When an O vacancy (charge +1; the missing O was bonded to 2 In and 1 Ga; nearest metals Ga at 1.8 Å, In at 2.3 Å, In at 2.6 Å, Zn at 2.7 Å and Ga at 3.1 Å) in amorphous InGaZnO4 of low density (4.75 g/cm³) is calculated with HSE06 hybrid DFT (remark: not checked against measurements; a learned potential made the glass), the E(q) − [E(q+1) + E(q−1)]/2 (positive means charge state q is never stable) is 0.72 eV.